the gas-phase reaction SnCl4(NH3) → SnCl4 + NH3 | ωB97M-V//PBE0-D3(BJ) (remark: not checked against measurements) | bond strength as the dissociation enthalpy at T = 298 K 61.5 kJ mol⁻¹ | Gibbs free energy change of the reaction at 298 K and 1 bar 22 kJ mol⁻¹ | Gibbs free energy change of the reaction at 500 K and 1 bar -6 kJ mol⁻¹ | Gibbs free energy change of the reaction at 700 K and 1 bar -32 kJ mol⁻¹
gas-phase reaction HfCl3(OPh) → HfCl3 + OPh | CCSD(T)//PBE0-D3(BJ) (remark: not checked against measurements) | bond strength as the dissociation enthalpy at T = 298 K 449.0 kJ mol⁻¹
the gas-phase reaction TeCl(NHMe) → TeCl + NHMe | ωB97M(2)//PBE0-D3(BJ) (remark: not checked against measurements; spin-orbit coupling is treated only roughly) | bond strength as the dissociation enthalpy at T = 298 K 222.9 kJ mol⁻¹
gas-phase reaction BMe2(acac) → BMe(acac) + Me, acac: acetylacetonato | PBE0-D3(BJ) (remark: not checked against measurements) | bond strength as the dissociation enthalpy at T = 298 K 215.7 kJ mol⁻¹ | entropy change of the reaction at 298 K and 1 bar 164 J/(mol K)